Simulation summary

Q: What does DFT-LDA give for Cs₂SrMnI₄Br₂ in I4/mmm, tetragonal (remark: doubtful: it includes the strain energy of another functional's geometry)?
A: The enthalpy of mixing ΔH_mix from the Fm3̄m end members Cs₂SrMnBr₆ and Cs₂SrMnI₆ is 1.674 meV per atom.